Computed values

compound & space group & system & functional & remark & result \\
\hline
InPt2Mg & I4/mmm, no. 139 & - & DFT (PBEsol) & - & direction-averaged ρλ 12.35 10⁻¹⁶ Ω m²; (ρλ)_ab 19.30 10⁻¹⁶ Ω m²; ρ × λ parallel to the c axis 7.183 10⁻¹⁶ Ω m²; Poisson's ratio νH in the Hill approximation 0.324; longitudinal wave speed cL in a polycrystal 4.231 km s⁻¹; transverse sound velocity vt of the polycrystalline aggregate 2.160 km s⁻¹ \\
MoRuGe & P-6m2 & - & DFT (PBEsol) & - & direction-averaged ρλ 13.45 10⁻¹⁶ Ω m²; (ρλ)_ab 12.67 10⁻¹⁶ Ω m²; ρ × λ parallel to the c axis 15.32 10⁻¹⁶ Ω m²; Poisson's ratio νH in the Hill approximation 0.324; longitudinal wave speed cL in a polycrystal 6.121 km s⁻¹; transverse sound velocity vt of the polycrystalline aggregate 3.124 km s⁻¹ \\
In2NiPd & P4/mmm, no. 123 & - & DFT (PBEsol) & - & direction-averaged ρλ 8.867 10⁻¹⁶ Ω m²; (ρλ)_ab 8.538 10⁻¹⁶ Ω m²; ρ × λ parallel to the c axis 9.606 10⁻¹⁶ Ω m²; Poisson's ratio νH in the Hill approximation 0.369; longitudinal wave speed cL in a polycrystal 4.328 km s⁻¹; transverse sound velocity vt of the polycrystalline aggregate 1.970 km s⁻¹ \\
PtCd2In & P4/mmm & - & DFT (PBEsol) & - & direction-averaged ρλ 10.21 10⁻¹⁶ Ω m²; (ρλ)_ab 10.15 10⁻¹⁶ Ω m²; ρ × λ parallel to the c axis 10.33 10⁻¹⁶ Ω m²; Poisson's ratio νH in the Hill approximation 0.409; longitudinal wave speed cL in a polycrystal 3.389 km s⁻¹; transverse sound velocity vt of the polycrystalline aggregate 1.332 km s⁻¹ \\
ZnCuTi & P4mm, no. 99 & in the unit cell of TiRhZn & r2SCAN meta-GGA & - & direction-averaged ρλ 11.44 10⁻¹⁶ Ω m²; (ρλ)_ab 10.12 10⁻¹⁶ Ω m²; ρ × λ parallel to the c axis 15.45 10⁻¹⁶ Ω m² \\
AgPt2Ta & I4/mmm, no. 139 & - & DFT (PBEsol) & - & direction-averaged ρλ 20.03 10⁻¹⁶ Ω m²; (ρλ)_ab 20.95 10⁻¹⁶ Ω m²; ρ × λ parallel to the c axis 18.41 10⁻¹⁶ Ω m²; Poisson's ratio νH in the Hill approximation 0.332; longitudinal wave speed cL in a polycrystal 4.580 km s⁻¹; transverse sound velocity vt of the polycrystalline aggregate 2.296 km s⁻¹ \\
trigonal BaSi2 & P-3m1 & -0.75% biaxial strain in the (11-20) plane & DFT (PBEsol) & doubtful & direction-averaged ρλ 19.98 10⁻¹⁶ Ω m² \\
GaV2Ta & P4/mmm, no. 123 & - & DFT (PBEsol) & - & direction-averaged ρλ 14.72 10⁻¹⁶ Ω m²; (ρλ)_ab 16.47 10⁻¹⁶ Ω m²; ρ × λ parallel to the c axis 12.15 10⁻¹⁶ Ω m²; Poisson's ratio νH in the Hill approximation 0.297; longitudinal wave speed cL in a polycrystal 5.459 km s⁻¹; transverse sound velocity vt of the polycrystalline aggregate 2.936 km s⁻¹ \\
Cu2MoMg & P4/mmm, no. 123 & - & DFT (PBEsol) & - & direction-averaged ρλ 9.997 10⁻¹⁶ Ω m²; (ρλ)_ab 8.021 10⁻¹⁶ Ω m²; ρ × λ parallel to the c axis 19.71 10⁻¹⁶ Ω m²; Poisson's ratio νH in the Hill approximation 0.301; longitudinal wave speed cL in a polycrystal 5.391 km s⁻¹; transverse sound velocity vt of the polycrystalline aggregate 2.878 km s⁻¹ \\
Rh2AgSi & P4/mmm, no. 123 & - & DFT (PBEsol) & - & direction-averaged ρλ 10.62 10⁻¹⁶ Ω m²; (ρλ)_ab 9.252 10⁻¹⁶ Ω m²; ρ × λ parallel to the c axis 15.10 10⁻¹⁶ Ω m²; Poisson's ratio νH in the Hill approximation 0.327; longitudinal wave speed cL in a polycrystal 5.437 km s⁻¹; transverse sound velocity vt of the polycrystalline aggregate 2.758 km s⁻¹ \\
LaPdP & P-6m2 & - & DFT (PBEsol) & - & direction-averaged ρλ 35.22 10⁻¹⁶ Ω m²; (ρλ)_ab 35.87 10⁻¹⁶ Ω m²; ρ × λ parallel to the c axis 33.99 10⁻¹⁶ Ω m²; Poisson's ratio νH in the Hill approximation 0.310; longitudinal wave speed cL in a polycrystal 4.903 km s⁻¹; transverse sound velocity vt of the polycrystalline aggregate 2.573 km s⁻¹ \\
AgAuCa2 & P4/mmm, no. 123 & - & DFT (PBEsol) & - & direction-averaged ρλ 9.434 10⁻¹⁶ Ω m²; (ρλ)_ab 9.423 10⁻¹⁶ Ω m²; ρ × λ parallel to the c axis 9.455 10⁻¹⁶ Ω m²; Poisson's ratio νH in the Hill approximation 0.314; longitudinal wave speed cL in a polycrystal 3.385 km s⁻¹; transverse sound velocity vt of the polycrystalline aggregate 1.762 km s⁻¹ \\
ZnInZr2 & P4/mmm, no. 123 & - & DFT (PBEsol) & - & direction-averaged ρλ 13.61 10⁻¹⁶ Ω m²; (ρλ)_ab 10.65 10⁻¹⁶ Ω m²; Poisson's ratio νH in the Hill approximation 0.312; longitudinal wave speed cL in a polycrystal 4.670 km s⁻¹; transverse sound velocity vt of the polycrystalline aggregate 2.439 km s⁻¹; elastic-constant Debye temperature TD 302.1 K \\
AlCuNiPd & I-4m2, no. 119 & - & DFT (PBEsol) & - & direction-averaged ρλ 10.11 10⁻¹⁶ Ω m²; (ρλ)_ab 14.28 10⁻¹⁶ Ω m²; ρ × λ parallel to the c axis 6.384 10⁻¹⁶ Ω m²; Poisson's ratio νH in the Hill approximation 0.332; longitudinal wave speed cL in a polycrystal 5.676 km s⁻¹; transverse sound velocity vt of the polycrystalline aggregate 2.845 km s⁻¹ \\
AlWTi & I4mm, no. 107 & - & DFT (PBEsol) & - & direction-averaged ρλ 11.23 10⁻¹⁶ Ω m²; (ρλ)_ab 8.959 10⁻¹⁶ Ω m²; ρ × λ parallel to the c axis 22.84 10⁻¹⁶ Ω m²; Poisson's ratio νH in the Hill approximation 0.383 \\
AgCu2Ru3 & P3m1, no. 156 & in the unit cell of Ru3Ir2Ag & r2SCAN meta-GGA & - & direction-averaged ρλ 7.797 10⁻¹⁶ Ω m²; (ρλ)_ab 6.078 10⁻¹⁶ Ω m²; ρ × λ parallel to the c axis 17.95 10⁻¹⁶ Ω m² \\
MgNi2Nb & P4/mmm, no. 123 & - & DFT (PBEsol) & - & direction-averaged ρλ 12.15 10⁻¹⁶ Ω m²; (ρλ)_ab 10.96 10⁻¹⁶ Ω m²; ρ × λ parallel to the c axis 15.52 10⁻¹⁶ Ω m²; Poisson's ratio νH in the Hill approximation 0.311; longitudinal wave speed cL in a polycrystal 5.042 km s⁻¹; transverse sound velocity vt of the polycrystalline aggregate 2.642 km s⁻¹ \\
CuAgPt2 & P4mm, no. 99 & - & DFT (PBEsol) & - & direction-averaged ρλ 7.917 10⁻¹⁶ Ω m²; (ρλ)_ab 6.405 10⁻¹⁶ Ω m²; ρ × λ parallel to the c axis 14.99 10⁻¹⁶ Ω m²; Poisson's ratio νH in the Hill approximation 0.348; longitudinal wave speed cL in a polycrystal 4.273 km s⁻¹; transverse sound velocity vt of the polycrystalline aggregate 2.060 km s⁻¹ \\
InAg2Au & I4/mmm, no. 139 & - & DFT (PBEsol) & - & direction-averaged ρλ 9.914 10⁻¹⁶ Ω m²; (ρλ)_ab 9.206 10⁻¹⁶ Ω m²; ρ × λ parallel to the c axis 11.72 10⁻¹⁶ Ω m²; Poisson's ratio νH in the Hill approximation 0.393 \\
CuCdLa2 & P4/mmm, no. 123 & - & DFT (PBEsol) & - & direction-averaged ρλ 12.18 10⁻¹⁶ Ω m²; (ρλ)_ab 11.42 10⁻¹⁶ Ω m²; ρ × λ parallel to the c axis 14.05 10⁻¹⁶ Ω m²; Poisson's ratio νH in the Hill approximation 0.356; longitudinal wave speed cL in a polycrystal 3.235 km s⁻¹; transverse sound velocity vt of the polycrystalline aggregate 1.530 km s⁻¹ \\
TiTaWRu & P4mm & - & DFT (PBEsol) & - & direction-averaged ρλ 9.612 10⁻¹⁶ Ω m²; (ρλ)_ab 8.641 10⁻¹⁶ Ω m²; ρ × λ parallel to the c axis 12.40 10⁻¹⁶ Ω m²; Poisson's ratio νH in the Hill approximation 0.321; longitudinal wave speed cL in a polycrystal 5.209 km s⁻¹; transverse sound velocity vt of the polycrystalline aggregate 2.676 km s⁻¹ \\
TaAuPtNi & I-4m2 & - & DFT (PBEsol) & - & direction-averaged ρλ 15.25 10⁻¹⁶ Ω m²; (ρλ)_ab 12.40 10⁻¹⁶ Ω m²; ρ × λ parallel to the c axis 28.24 10⁻¹⁶ Ω m²; Poisson's ratio νH in the Hill approximation 0.347; longitudinal wave speed cL in a polycrystal 4.529 km s⁻¹; transverse sound velocity vt of the polycrystalline aggregate 2.191 km s⁻¹ \\
BaRhCu2 & R-3m & - & DFT (PBEsol) & - & direction-averaged ρλ 15.72 10⁻¹⁶ Ω m²; (ρλ)_ab 11.79 10⁻¹⁶ Ω m²; ρ × λ parallel to the c axis 46.97 10⁻¹⁶ Ω m²; Poisson's ratio νH in the Hill approximation 0.343 \\
PdTaTi2 & P4/mmm, no. 123 & - & DFT (PBEsol) & - & direction-averaged ρλ 8.512 10⁻¹⁶ Ω m²; (ρλ)_ab 7.057 10⁻¹⁶ Ω m²; ρ × λ parallel to the c axis 14.48 10⁻¹⁶ Ω m²; Poisson's ratio νH in the Hill approximation 0.351 \\